| compound | case | theory | remark | BDE at 0 K [eV] |
|---|---|---|---|---|
| splitting of a free IrCl3(OH) molecule into neutral IrCl2(OH) and Cl fragments | - | r2SCAN-D4//ωB97X-D3(BJ) | not checked against measurements; a ground state's spin is unsure | 2.87 |
| gas-phase dissociation SiMe3(OEt) → SiMe3 + OEt | - | PBE0-D3(BJ)//ωB97X-D3(BJ) | not checked against measurements; a structure keeps a stray imaginary mode | 4.72 |
| splitting of a free BCl2Br molecule into neutral BClBr and Cl fragments | - | r2SCAN-D4//ωB97X-D3(BJ) | not checked against measurements | 4.91 |
| reaction SnH3(NH2)(g) → SnH3(g) + NH2(g) | - | ωB97M-V//ωB97X-D3(BJ) | not checked against measurements | 3.12 |
| gas-phase dissociation IrCp(CO)(NMe3) → IrCp(CO) + NMe3 | - | ωB97M-V//ωB97X-D3(BJ) | not checked against measurements; a ground state's spin is unsure | 1.74 |
| gas-phase dissociation SiF(OMe)3 → Si(OMe)3 + F | - | PBE0-D3(BJ)//ωB97X-D3(BJ) | not checked against measurements | 6.79 |
| gas-phase dissociation Mo(allyl)(CO)2 → Mo(allyl)(CO) + CO | - | PBE0-D3(BJ)//ωB97X-D3(BJ) | not checked against measurements; a ground state's spin is unsure | 1.93 |
| the gas-phase dissociation SbH2(SMe) → SbH2 + SMe | - | ωB97M-V//ωB97X-D3(BJ) | not checked against measurements | 2.33 |
| gas-phase dissociation CNMe → CH2NC + H | parent molecule: methyl isocyanide | r2SCAN-D4//ωB97X-D3(BJ) | not checked against measurements | 3.75 |
| gas-phase dissociation SiMe2(SH) → SiMe2 + SH | - | CCSD(T)//ωB97X-D3(BJ) | not checked against measurements | 2.81 |
| gas-phase dissociation SnH(OMe) → Sn(OMe) + H | - | CCSD(T)//ωB97X-D3(BJ) | not checked against measurements | 2.68 |
| gas-phase dissociation C6H5Cl → C6H4Cl (SMILES Clc1[c]cccc1) + H | parent molecule: chlorobenzene | r2SCAN-D4//ωB97X-D3(BJ) | not checked against measurements | 4.64 |
| splitting of a free WHF5 molecule into neutral WHF4 and F fragments | - | ωB97M-V//ωB97X-D3(BJ) | not checked against measurements | 4.22 |
| the gas-phase dissociation MoOF4 → MoF4 + O | - | PBE0-D3(BJ)//ωB97X-D3(BJ) | not checked against measurements | 5.63 |
| the gas-phase dissociation Mo(NH3) → Mo + NH3 | - | r2SCAN-D4//ωB97X-D3(BJ) | not checked against measurements; a ground state's spin is unsure | 0.22 |
| splitting of a free HOCH2CH2OH molecule into neutral HOCHCH2OH and H fragments | parent molecule: ethylene glycol | PBE0-D3(BJ)//ωB97X-D3(BJ) | not checked against measurements | 3.80 |
| splitting of a free RuFCl3 molecule into neutral RuFCl2 and Cl fragments | - | ωB97M-V//ωB97X-D3(BJ) | not checked against measurements; a ground state's spin is unsure | 2.27 |
| gas-phase dissociation EtNH2 → C2H5 + NH2 | parent molecule: ethylamine | PBE0-D3(BJ)//ωB97X-D3(BJ) | not checked against measurements | 3.48 |
| reaction SiCl3(SH)(g) → SiCl3(g) + SH(g) | - | PBE0-D3(BJ)//ωB97X-D3(BJ) | not checked against measurements | 3.71 |
| reaction Ir(C2H4)2(g) → Ir(C2H4)(g) + C2H4(g) | - | B2GP-PLYP-D3(BJ)//ωB97X-D3(BJ) | not checked against measurements | 2.30 |
| gas-phase dissociation MoMeCl2 → MoCl2 + CH3 | - | B2GP-PLYP-D3(BJ)//ωB97X-D3(BJ) | not checked against measurements | 2.48 |
| gas-phase dissociation Hf(NH2)(NMe2) → Hf(NH2) + NMe2 | - | B2GP-PLYP-D3(BJ)//ωB97X-D3(BJ) | not checked against measurements | 4.07 |
| splitting of a free MoO2Cl2(OH2) molecule into neutral MoO2Cl(OH2) and Cl fragments | - | r2SCAN-D4//ωB97X-D3(BJ) | not checked against measurements | 3.77 |
| splitting of a free AgF2 molecule into neutral AgF and F fragments | - | CCSD(T)//ωB97X-D3(BJ) | not checked against measurements | 1.92 |